Experimentally, Cu(NO3)2 (phase not stated) has a formation enthalpy of -303 kJ/mol (298 K). Cu(NO3)2 in Pmn21 was studied in r2SCAN, where its formation energy equals -0.37 eV/atom. AgBiSCl2 in Cmcm was studied in r2SCAN, where its formation energy equals -0.76 eV/atom. rhombohedral Ge$_2$MnTe$_4$ in R$\bar{3}$m was studied in r²SCAN+rVV10, where its formation energy equals -0.21 eV/atom. Within r²SCAN+rVV10, ErBiSe3 in P21/m is found to have a formation energy of -1.28 eV/atom. Within r2SCAN, monoclinic H$_2$Na$_3$O$_6$Os in P2$_1$/m is found to have a formation energy of -1.46 eV/atom. Within r²SCAN+U, CrP3O9 in P21/c is found to have a formation energy of -2.43 eV/atom. WMo2Te2Se4 in P3m1 was studied in r²SCAN+rVV10, where its formation energy equals -0.52 eV/atom. Within r2SCAN, SrCu2GeS4 in P3221 is found to have a formation energy of -0.94 eV/atom. orthorhombic AlMnO$_5$Sr$_2$ in Ima2 was studied in r²SCAN+U, where its formation energy equals -2.98 eV/atom. Aurivillius-phase Bi$_2$O$_9$W$_2$ in Pbcn was studied in r2SCAN, where its formation energy equals -1.99 eV/atom. orthorhombic BiLiO$_2$ in Ibam was studied in r²SCAN+rVV10, where its formation energy equals -1.64 eV/atom. Within r2SCAN, PdRhF6 in R-3 is found to have a formation energy of -1.63 eV/atom. Within r2SCAN, tetragonal Na$_5$NiO$_2$S in P4/mmm is found to have a formation energy of -1.24 eV/atom. Within r²SCAN+rVV10, tetragonal LiRbSe in P4/nmm is found to have a formation energy of -1.39 eV/atom. In the lab, NaH3Se2O6 (P21/c) shows a formation enthalpy of -1316.6 kJ/mol (single crystal, 298.15 K, solution/reaction calorimetry). NaH3Se2O6 in P21/c was studied in r2SCAN, where its formation energy equals -1.08 eV/atom. Within r2SCAN, orthorhombic O$_3$PdSr$_2$ in Immm is found to have a formation energy of -2.28 eV/atom.